Calculated properties

Formula & Symmetry & Method & Result \\
\hline
LaMoBO$_{6}$ & P2$_{1}$, monoclinic & r2SCAN & mean atoms-in-molecules (AIM) charge on La 2.31 e; mean atoms-in-molecules (AIM) charge on Mo 2.77 e; mean atoms-in-molecules (AIM) charge on B 2.43 e; mean atoms-in-molecules (AIM) charge on O -1.25 e \\
Ti$_{3}$Ru$_{4}$Sn & Pmmm, orthorhombic & r2SCAN & mean atoms-in-molecules (AIM) charge on Ti 1.48 e; mean atoms-in-molecules (AIM) charge on Ru -1.23 e; mean atoms-in-molecules (AIM) charge on Sn 0.46 e \\
Na$_{2}$UTi$_{2}$Te$_{6}$ & C2/m, monoclinic & r2SCAN+rVV10 & mean atoms-in-molecules (AIM) charge on Na 0.85 e; mean atoms-in-molecules (AIM) charge on U 1.72 e; mean atoms-in-molecules (AIM) charge on Ti 1.46 e; mean atoms-in-molecules (AIM) charge on Te -1.06 e \\
Ba$_{3}$AmTa$_{2}$O$_{9}$ & P$\bar{3}$m1, trigonal & r2SCAN & mean atoms-in-molecules (AIM) charge on Ba 1.58 e; mean atoms-in-molecules (AIM) charge on Am 1.77 e; mean atoms-in-molecules (AIM) charge on Ta 2.89 e; mean atoms-in-molecules (AIM) charge on O -1.37 e \\
Sb$_{2}$O$_{3}$ (antimony trioxide) & P2$_{1}$/c, monoclinic & r2SCAN & mean atoms-in-molecules (AIM) charge on Sb 1.94 e; mean atoms-in-molecules (AIM) charge on O -1.29 e \\
C$_{16}$H$_{24}$Mn$_{2}$N$_{2}$O$_{10}$ & P$\bar{1}$, triclinic & r2SCAN+rVV10 & mean atoms-in-molecules (AIM) charge on N -1.30 e; mean atoms-in-molecules (AIM) charge on H 0.06 e; mean atoms-in-molecules (AIM) charge on Mn 1.53 e; mean atoms-in-molecules (AIM) charge on C 0.68 e; mean atoms-in-molecules (AIM) charge on O -1.29 e \\
Sc$_{5}$Co$_{5}$Ga & Cmcm, orthorhombic & r2SCAN & mean atoms-in-molecules (AIM) charge on Sc 1.48 e; mean atoms-in-molecules (AIM) charge on Co -1.37 e; mean atoms-in-molecules (AIM) charge on Ga -0.55 e \\
3R delafossite YCuO$_{2}$ & - & r2SCAN & mean atoms-in-molecules (AIM) charge on Y 2.23 e; mean atoms-in-molecules (AIM) charge on Cu 0.54 e; mean atoms-in-molecules (AIM) charge on O -1.39 e \\
RhZn2 & Fddd & r2SCAN & mean atoms-in-molecules (AIM) charge on Rh -0.65 e; mean atoms-in-molecules (AIM) charge on Zn 0.33 e \\
HfMn$_{6}$Ga$_{2}$Sn$_{4}$ & P6/mmm, hexagonal & r2SCAN & mean atoms-in-molecules (AIM) charge on Hf 1.41 e; mean atoms-in-molecules (AIM) charge on Mn 0.28 e; mean atoms-in-molecules (AIM) charge on Ga -0.75 e; mean atoms-in-molecules (AIM) charge on Sn -0.41 e \\
CaMg$_{2}$Sn$_{2}$ & I4/mmm, tetragonal & r2SCAN & mean atoms-in-molecules (AIM) charge on Ca 1.43 e; mean atoms-in-molecules (AIM) charge on Mg 1.47 e; mean atoms-in-molecules (AIM) charge on Sn -2.19 e \\
CuSeO$_{4}$·H$_{2}$O & P$\bar{1}$, triclinic & r2SCAN+U & mean atoms-in-molecules (AIM) charge on Cu 1.34 e; mean atoms-in-molecules (AIM) charge on H 0.65 e; mean atoms-in-molecules (AIM) charge on Se 2.98 e; mean atoms-in-molecules (AIM) charge on O -1.13 e \\
Cr$_{2}$PdPt$_{9}$ & P4/mmm, tetragonal & r2SCAN & mean atoms-in-molecules (AIM) charge on Cr 1.21 e; mean atoms-in-molecules (AIM) charge on Pd 0.16 e; mean atoms-in-molecules (AIM) charge on Pt -0.29 e \\
Rb$_{3}$Ca$_{2}$PaTe$_{6}$ & C2/m, monoclinic & r2SCAN+rVV10 & mean atoms-in-molecules (AIM) charge on Rb 0.78 e; mean atoms-in-molecules (AIM) charge on Ca 1.48 e; mean atoms-in-molecules (AIM) charge on Pa 1.97 e; mean atoms-in-molecules (AIM) charge on Te -1.21 e \\
Ti$_{12}$ZnAl$_{3}$ & P4/mmm, tetragonal & r2SCAN & mean atoms-in-molecules (AIM) charge on Ti 0.47 e; mean atoms-in-molecules (AIM) charge on Zn -1.56 e; mean atoms-in-molecules (AIM) charge on Al -1.37 e \\
Y4GeCSb & Cmcm & r2SCAN & mean atoms-in-molecules (AIM) charge on Y 1.64 e; mean atoms-in-molecules (AIM) charge on Ge -2.24 e; mean atoms-in-molecules (AIM) charge on C -2.30 e; mean atoms-in-molecules (AIM) charge on Sb -2.02 e \\
Ca$_{2}$Ni$_{6}$P$_{5}$ & I4/mmm, tetragonal & r2SCAN & mean atoms-in-molecules (AIM) charge on Ca 1.36 e; mean atoms-in-molecules (AIM) charge on Ni 0.09 e; mean atoms-in-molecules (AIM) charge on P -0.65 e \\
Ca$_{2}$Ir$_{2}$Al & C2/c, monoclinic & r2SCAN & mean atoms-in-molecules (AIM) charge on Ca 1.35 e; mean atoms-in-molecules (AIM) charge on Ir -2.20 e; mean atoms-in-molecules (AIM) charge on Al 1.69 e \\
CaPd$_{6}$Ag$_{6}$ & Immm, orthorhombic & r2SCAN & mean atoms-in-molecules (AIM) charge on Ca 1.49 e; mean atoms-in-molecules (AIM) charge on Pd -0.28 e; mean atoms-in-molecules (AIM) charge on Ag 0.03 e \\
Cs$_{2}$HgTe$_{2}$ & I4/mmm, tetragonal & r2SCAN+rVV10 & mean atoms-in-molecules (AIM) charge on Cs 0.79 e; mean atoms-in-molecules (AIM) charge on Hg -0.03 e; mean atoms-in-molecules (AIM) charge on Te -0.78 e \\
MgAl & Cmcm & r2SCAN & mean atoms-in-molecules (AIM) charge on Mg 1.44 e; mean atoms-in-molecules (AIM) charge on Al -1.44 e \\
Sr$_{2}$Pd$_{3}$Sn$_{4}$Ge & P$\bar{4}$m2, tetragonal & r2SCAN & mean atoms-in-molecules (AIM) charge on Sr 1.42 e; mean atoms-in-molecules (AIM) charge on Pd -0.93 e; mean atoms-in-molecules (AIM) charge on Sn 0.10 e; mean atoms-in-molecules (AIM) charge on Ge -0.45 e \\
SrMoO$_{3}$(SeO$_{3}$) & P$\bar{1}$, triclinic & r2SCAN & mean atoms-in-molecules (AIM) charge on Sr 1.69 e; mean atoms-in-molecules (AIM) charge on Mo 2.83 e; mean atoms-in-molecules (AIM) charge on Se 2.10 e; mean atoms-in-molecules (AIM) charge on O -1.10 e \\
TaRu$_{2}$Pt & P4/mmm, tetragonal & r2SCAN & mean atoms-in-molecules (AIM) charge on Ta 1.58 e; mean atoms-in-molecules (AIM) charge on Ru -0.28 e; mean atoms-in-molecules (AIM) charge on Pt -1.02 e \\
La$_{2}$TeO$_{5}$ & P2$_{1}$/c, monoclinic & r2SCAN & mean atoms-in-molecules (AIM) charge on La 2.17 e; mean atoms-in-molecules (AIM) charge on Te 2.29 e; mean atoms-in-molecules (AIM) charge on O -1.32 e \\
Co$_{2}$S$_{3}$ (cobalt(III) sulfide) & P2$_{1}$/m, monoclinic & r2SCAN & mean atoms-in-molecules (AIM) charge on Co 0.78 e; mean atoms-in-molecules (AIM) charge on S -0.52 e \\
Ti$_{6}$C$_{2}$ON$_{3}$ & C2/m, monoclinic & r2SCAN & mean atoms-in-molecules (AIM) charge on Ti 1.80 e; mean atoms-in-molecules (AIM) charge on C -1.98 e; mean atoms-in-molecules (AIM) charge on O -1.44 e; mean atoms-in-molecules (AIM) charge on N -1.80 e \\
LuSn2 & Cmcm & r2SCAN & mean atoms-in-molecules (AIM) charge on Lu 1.48 e; mean atoms-in-molecules (AIM) charge on Sn -0.74 e \\
La2Ni5Cu5 & Pmmm & r2SCAN & mean atoms-in-molecules (AIM) charge on La 1.43 e; mean atoms-in-molecules (AIM) charge on Ni -0.33 e; mean atoms-in-molecules (AIM) charge on Cu -0.24 e \\
CaLaPd4Al2 & P-6m2 & r2SCAN & mean atoms-in-molecules (AIM) charge on Ca 1.40 e; mean atoms-in-molecules (AIM) charge on La 1.55 e; mean atoms-in-molecules (AIM) charge on Pd -1.46 e; mean atoms-in-molecules (AIM) charge on Al 1.44 e \\
Sr2MnPt7P3 & I-4m2 & r2SCAN & mean atoms-in-molecules (AIM) charge on Sr 1.41 e; mean atoms-in-molecules (AIM) charge on Mn 1.13 e; mean atoms-in-molecules (AIM) charge on Pt -0.50 e; mean atoms-in-molecules (AIM) charge on P -0.15 e \\
V$_{3}$Mo$_{2}$Al & P4/mmm, tetragonal & r2SCAN & mean atoms-in-molecules (AIM) charge on V 0.54 e; mean atoms-in-molecules (AIM) charge on Mo -0.76 e; mean atoms-in-molecules (AIM) charge on Al -0.10 e \\